Calculated properties

Within PBEsol ΔSCF on r2SCAN+rVV10 geometries, a surface Zr atom (bonded to 6 O, and to S of the adsorbate; 1.6 Å below the adsorbate-free surface's top heavy atom) beside intact adsorbed H2S on hydroxylated m-ZrO2(-111) slab with 4.5 bridge-bonded OH per nm² of surface (adsorbed at an areal density of 0.75/nm²) (remark: its lab check passed, but had no case like this; its calibration, in a metal, may not carry over; at best metastable, as a reacted form is lower; less sure for a transition metal in a compound) is found to have a binding energy E_b of the zirconium 3d5/2 level with respect to the vacuum level of the surface without adsorbates (calibrated to one measured line) of 185.56 eV.
a Ge dangling bond back-bonded to three Ge atoms near the GeO2/Ge(001) interface (1.5 Å into the Ge from interface 2, total charge 0, reaction: Ge-H + H2O → Ge-OH + H2) was studied in HISS (remark: one path at one site in one model; the products have a lower arrangement; not checked against measurements), where its barrier height for the reverse reaction equals 1.76 eV and its energy change of the reaction (products minus reactants) equals 0.41 eV.
Within PBEsol ΔSCF on r2SCAN+rVV10 geometries, a Ti atom (bonded to 4 Cl, and to 2 F of the surface) of intact adsorbed TiCl4 on fluorinated m-HfO2(-111) at a coverage of 18.3 F atoms nm⁻² (adsorbed at an areal density of 0.76/nm²) (remark: its lab check passed, but had no case like this; the surface is metastable, as it has a lower form; partly dissociated, with a bond stretched by over 18%; its calibration, in a metal, may not carry over; a bond of the surface opens; less sure for a transition metal in a compound) is found to have a binding energy E_b of the titanium 2p3/2 level with respect to the vacuum level of the surface without adsorbates (calibrated to one measured line) of 464.34 eV.
Within DFT-HSE06, hydrogen at the phosphorus position in zinc-blende boron phosphide [F-43m] (defect charge -1, 1 unpaired spin, with off-site relaxation of H) (remark: from a small supercell, whose images affect the defect strongly) is found to have a distance r(H–B) to the nearest B (counting atoms neighbouring H or its initial position) of 1.19 Å, a stretching constant k(H–B) for the nearest B among atoms neighboring H or its starting site of 21.0 eV/Å², an interatomic distance from H to each of its 2nd to 3rd nearest B among the neighbours of H and of its original site of 2.52 Å, a H–B stretching force constant for the 2nd to 3rd nearest B atoms among the neighbors of H and of its initial site of -0.1 eV/Å², a distance r(H–P) to the nearest P (counting atoms neighbouring H or its initial position) of 2.54 Å and a stretching constant k(H–P) for the nearest P among atoms neighboring H or its starting site of 1.2 eV/Å².
Within r2SCAN + transition-state theory, interstitial H in amorphous Ga-Zn oxide (Ga:Zn = 1:5) (150-atom sample no. 4) (remark: a learned potential made the glass; not checked against measurements) is found to have a proton diffusivity relative to that of the deuteron at 200 °C of 1.0.
Ti-doped InGaZnO4 (R3m, 4% of In sites, 4.9×10²⁰ cm⁻³) (crystal with layered Ga/Zn ordering, ordered array of neutral dopants, undoped r2SCAN cell) was studied in DFT-r2SCAN (remark: not checked against measurements), where its mean linear eigenstrain of the cell equals -0.027 %, its c-axis lattice strain upon cell relaxation equals 0.072 %, its linear strain transverse to c on releasing the cell constraint equals -0.076 %, its dopant-induced linear strain normalized to dopant density equals -0.55 Å3 and its theoretical E_g(strained) − E_g(unstrained) for the dopant-induced lattice strain alone equals 0.001 eV.
Within r2SCAN+rVV10 with HSE06 band edges, a molybdenum interstitial in Ge4SeS3 [P-1] (atomically ordered alloy, growth limit most favourable to defect formation, molybdenum chemical potential of -1.78 eV measured from the element) (remark: a lower state may be missing; the defect may not keep this charge in a larger cell; an unsure finite-size correction; not checked against measurements) is found to have a formation energy (charge +5, Fermi level at VBM) of 2.84 eV.
Within DFT-PBEsol, the band of the bend of OH bonded to Si (mixed with the motion of the slab's own bonds; the lower in wavenumber of 2 such; one mode per cell) at the reacting site before the step O-H* + Si(nPr)Cl3 → O-Si(nPr)Cl2* + HCl on OH-terminated amorphous SiO2 (4.1 OH nm⁻²) (1.5 nm² supercell) (remark: such values missed their lab check in r2SCAN+rVV10; one small patch, and a learned potential made the glass; less sure, as it couples to atoms that were held) is found to have a harmonic vibrational frequency of 812 cm-1.
the gas-phase dissociation NbCl5(NCMe) → NbCl5 + MeCN (NCMe: acetonitrile) was studied in B2GP-PLYP-D3(BJ)//ωB97X-D3(BJ) (remark: not checked against measurements), where its dissociation energy at 0 K equals 0.82 eV.
A recoiling O atom in InGaZnO4 (layered, Ga/Zn-ordered structure, axes b < a < c, bonded to 1 Ga and 3 In, 182-atom cell at 0 K, kicked along [1 -0.25 -0.31], 65° from pointing at a bonded neighbour, on a line that passes 0.7 Å from the O atom 4.5 Å ahead) was studied in r2SCAN molecular dynamics, where its maximum kinetic energy of any atom other than the PKA at a recoil energy of 11.9 eV equals 0.6 eV and its maximum kinetic energy of any atom other than the PKA at a recoil energy of 14.3 eV equals 0.7 eV.
the reaction Ir(EtCp)(cod)* → Ir(cod)* + (EtCp)* on Ir(111) precovered with 5.6 CO per nm² (1.61 nm² cell, cod: 1,5-cyclooctadiene) was studied in r2SCAN+rVV10//rev-vdW-DF2 (remark: the same calculation in rev-vdW-DF2 missed its lab check on clean surfaces' barriers; the barrier may be too high, as the path starts above the reactants' lowest state; DFT didn't follow the whole path; the clean surface's value is doubtful), where its transition-state destabilization relative to the clean surface, both energies referenced to the gas (positive = less stable) equals 0.25 eV.
Within DFT-PBEsol, an adsorbed Cu monomer on Pt(111) stretched biaxially by 1.5% (remark: the same calculation in r2SCAN+rVV10 missed its lab check on metal adatoms) is found to have an adatom binding energy relative to the free atom (negative = bound) of -3.674 eV.